formula  space group  case  method  atomic spin population (Voronoi partitioning) [electrons]
diamond cubic Si  Fd-3m  Ge on Si's site next to interstitial Cr, charge +1, spin 5/2, about C2v symmetry, nucleus: Ge with 4 Si at 2.39 to 2.47 Å and 1 Cr at 2.78 Å, part of the defect, 2.78 Å from the atom with the most spin  DD-PBE0 on HSE06 geometries  0.055